Calculated properties

According to r2SCAN+U, ZnMn4F10 [R-3m] has a bulk over shear modulus of 3.55, a longitudinal sound speed of 5.93 km/s, a transverse sound speed of 2.68 km/s, a mean sound speed of 3.03 km/s, a Debye temperature of 402 K and a minimum lattice thermal conductivity of 1.2 W/(m K).

At the r2SCAN+U level, MnP2O6 [C2/c] shows a bulk over shear modulus of 1.94, a longitudinal sound speed of 5.59 km/s, a transverse sound speed of 3.09 km/s, a mean sound speed of 3.44 km/s, a Debye temperature of 439 K and a minimum lattice thermal conductivity of 1.2 W/(m K).

According to DFT (r2SCAN), CaHf(AsO4)2 [I-4m2] has a bulk over shear modulus of 2.21, a longitudinal sound speed of 6.62 km/s, a transverse sound speed of 3.52 km/s, a mean sound speed of 3.93 km/s, a Debye temperature of 508 K and a minimum lattice thermal conductivity of 1.4 W/(m K).

According to DFT (r2SCAN), Ba3Sr7Ga4 [C2/m] (remark: metallic, and in good metals electrons carry most of the heat) has a bulk over shear modulus of 2.74, a longitudinal sound speed of 2.71 km/s, a transverse sound speed of 1.34 km/s, a mean sound speed of 1.51 km/s, a Debye temperature of 130 K and a minimum lattice thermal conductivity of 0.25 W/(m K).

At the DFT (r2SCAN) level, CaIr2Zn2B [P4/mmm] (remark: metallic, and in good metals electrons carry most of the heat) shows a bulk over shear modulus of 1.78, a longitudinal sound speed of 5.03 km/s, a transverse sound speed of 2.85 km/s, a mean sound speed of 3.17 km/s, a Debye temperature of 376 K and a minimum lattice thermal conductivity of 0.95 W/(m K).

At the DFT (r2SCAN) level, V4GaC2Sb [P-6m2] (remark: metallic, and in good metals electrons carry most of the heat) shows a bulk over shear modulus of 2.16, a longitudinal sound speed of 6.18 km/s, a transverse sound speed of 3.31 km/s, a mean sound speed of 3.70 km/s, a Debye temperature of 471 K and a minimum lattice thermal conductivity of 1.3 W/(m K).

At the DFT (r2SCAN) level, NiAs-type CrSe [P63/mmc] (remark: metallic, and in good metals electrons carry most of the heat) shows a bulk over shear modulus of 3.78, a longitudinal sound speed of 4.51 km/s, a transverse sound speed of 1.99 km/s, a mean sound speed of 2.25 km/s, a Debye temperature of 250 K and a minimum lattice thermal conductivity of 0.66 W/(m K).

According to DFT (r2SCAN), W3Cr2 [P4/mmm] (remark: metallic, and in good metals electrons carry most of the heat) has a bulk over shear modulus of 2.11, a longitudinal sound speed of 5.59 km/s, a transverse sound speed of 3.01 km/s, a mean sound speed of 3.36 km/s, a Debye temperature of 414 K and a minimum lattice thermal conductivity of 1.1 W/(m K).

According to DFT (r2SCAN), PuPt [Cmcm] (remark: metallic, and in good metals electrons carry most of the heat) has a bulk over shear modulus of 3.39, a longitudinal sound speed of 3.00 km/s, a transverse sound speed of 1.38 km/s, a mean sound speed of 1.56 km/s, a Debye temperature of 163 K and a minimum lattice thermal conductivity of 0.39 W/(m K).

According to DFT (r2SCAN), SrPd6Ga4 [P-6m2] (remark: metallic, and in good metals electrons carry most of the heat) has a bulk over shear modulus of 2.77, a longitudinal sound speed of 4.59 km/s, a transverse sound speed of 2.26 km/s, a mean sound speed of 2.54 km/s, a Debye temperature of 296 K and a minimum lattice thermal conductivity of 0.78 W/(m K).

At the r2SCAN+rVV10 level, ZnC2H6 [P21/c] shows a bulk over shear modulus of 2.07, a longitudinal sound speed of 3.04 km/s, a transverse sound speed of 1.65 km/s, a mean sound speed of 1.84 km/s, a Debye temperature of 262 K and a minimum lattice thermal conductivity of 0.80 W/(m K).

According to DFT (r2SCAN), HgCd(SeCN)4 [I-4] has a bulk over shear modulus of 2.30, a longitudinal sound speed of 1.84 km/s, a transverse sound speed of 0.96 km/s, a mean sound speed of 1.08 km/s, a Debye temperature of 113 K and a minimum lattice thermal conductivity of 0.26 W/(m K).

According to DFT (r2SCAN), NiZn4 [I4/m] (remark: metallic, and in good metals electrons carry most of the heat) has a bulk over shear modulus of 2.49, a longitudinal sound speed of 4.80 km/s, a transverse sound speed of 2.46 km/s, a mean sound speed of 2.75 km/s, a Debye temperature of 350 K and a minimum lattice thermal conductivity of 0.99 W/(m K).

At the DFT (r2SCAN) level, Sr3GdRhO6 [R-3c] shows a bulk over shear modulus of 1.84, a longitudinal sound speed of 5.57 km/s, a transverse sound speed of 3.13 km/s, a mean sound speed of 3.48 km/s, a Debye temperature of 426 K and a minimum lattice thermal conductivity of 1.1 W/(m K).

At the DFT (r2SCAN) level, Ca4AgAuN2 [Amm2] shows a bulk over shear modulus of 1.73, a longitudinal sound speed of 4.56 km/s, a transverse sound speed of 2.61 km/s, a mean sound speed of 2.90 km/s, a Debye temperature of 318 K and a minimum lattice thermal conductivity of 0.74 W/(m K).

According to r2SCAN+U+rVV10, humboldtine (FeC2O4·2H2O) has a bulk over shear modulus of 2.11, a longitudinal sound speed of 4.67 km/s, a transverse sound speed of 2.52 km/s, a mean sound speed of 2.81 km/s, a Debye temperature of 400 K and a minimum lattice thermal conductivity of 1.2 W/(m K).